Simulation summary

Compound & Symmetry & Case & Theory & Result \\
\hline
Ni$_{6}$FeMn$_{3}$ & Pm & - & r2SCAN meta-GGA & cell volume per atom 12 Å³/atom \\
V$_{4}$C$_{3}$(201) surface & Cmmm & - & DFT (PBEsol) & surface energy 2.0 J/m² \\
KIO$_{3}$(11-20) surface & R3c & - & r2SCAN meta-GGA & surface energy 0.3 J/m² \\
Nb$_{5}$S$_{4}$ & I4/m & - & r2SCAN meta-GGA & formation enthalpy -1.0 eV per atom \\
GaGd$_{3}$O$_{6}$ & Cmc2$_{1}$ & - & r2SCAN meta-GGA & incompressibility 145 GPa \\
TiMoC2 & I41/amd & (100) surface & DFT (PBEsol) & workfunction 4.0 eV \\
BaLa4Si3O13 & P-3 & (0001) surface & r2SCAN meta-GGA & E$_{vac}$ − E$_{VBM}$ 5.1 eV \\
Ti$_{4}$Li$_{3}$O$_{8}$ & P-4m2 & - & DFT (PBEsol) & cell volume per atom 9 Å³/atom \\